DFT results

[r2SCAN on r2SCAN+rVV10 geometries] t-ZrO2 (101) slab in vacuum (P42/nmc, 6 cation layers), indexed on a 3.6 × 3.6 × 5.2 Å cell, bare, doped with 2 In for Zr and 1 O vacancy per 45 Å² cell, dopants in the middle layers (remark: not checked against measurements; the doped film is only metastable; includes a rearrangement of a face): solution energy per In, taking up bixbyite In2O3 and giving off monoclinic ZrO2 = 0.664 eV per In, magnitude of the dopant-induced change in the vacuum potential step across the slab = 0.32 eV
[RPBE//rev-vdW-DF2] reaction SiH2Cl2* → SiHCl2* + H* on Si-terminated PtSi(011) (axes b < a < c) precovered with 5.1 F per nm², 1.58 nm² cell (remark: not checked against measurements): energy of reaction with all species adsorbed separately = 0.52 eV
[DFT (r2SCAN)] rearranged form of amorphous Al2O3 with OH, then modified (added HCl: 5.4 per nm²), recoil ejection of AlCl3 from the surface, kick along the outward normal to the group AlCl3 as a whole, which has 1 Al-O bond to the surface and whose Al lies 1.57 Å below the highest atom, 1.11 nm² cell at 0 K (remark: a learned potential made the glass): pre-recoil Al–O bond distance between the kicked species and the surface = 1.79 Å, mean Al-Cl bond length within the group before the kick = 2.15 Å, total QTAIM charge of the group prior to recoil = 0.00 e, pre-kick Bader charge of the kicked Al = 2.41 e, average QTAIM charge of the O atoms directly bonded to it before the impulse = -1.66 e
[RPBE//rev-vdW-DF2] the reaction Pt(cod)* → Pt* + cod* on Pt(111), cod: 1,5-cyclooctadiene (remark: a much lower path may exist; DFT didn't follow the whole path): Ea from the adsorbed reactant = 3.00 eV